First-principles data

Crystal & Space group & Case & Theory & Remark & Ionization potential [eV] \\
\hline
As2Te3 & - & two-dimensional crystal & WC & - & 4.89 \\
SnS & - & sheet & DFT-r2SCAN & - & 4.98 \\
MoZnO4 & P2/c, monoclinic & (110)-oriented surface, 7.2 Å thick layer & TASK & - & 8.20 \\
LiCs2Sb & Cmcm, orthorhombic & (010)-oriented surface, 17.5 Å thick layer & DFT-r2SCAN & - & 2.26 \\
Ge3Se4 & C2/m & (010) surface, 7.4 Å film & DFT-r2SCAN & - & 5.30 \\
LaTiO3 & C2/m & (001) surface, 5.8 Å film & DFT-HSE06 & - & 2.92 \\
K2HF & R-3m, rhombohedral & (10-10)-oriented surface, 6.7 Å thick layer & mBEEF & - & 3.14 \\
Sr2ZnPBi & P21/m, monoclinic & (010)-oriented surface, 8.9 Å thick layer & r2SCAN+SOC & - & 3.96 \\
InScS3 & - & neutral Sc vacancy in a sheet, 20-atom simulation cell & HSE12 & doubtful: the cell, or its vacuum, may be too small for this result & 7.19 \\
Pt3VS4Se4 & Pm, monoclinic & two-dimensional crystal, 1 ML & vdW-DF & doubtful & 5.32 \\
Tl2PdCl6 & Fm-3m, cubic & (111)-oriented surface, 11.2 Å thick layer & rev-vdW-DF2 & - & 7.19 \\
Sb4Se3Te3 & - & neutral Te vacancy (site 1 of 3) in a sheet, 20-atom simulation cell & r2SCAN+D4 & doubtful & 5.14 \\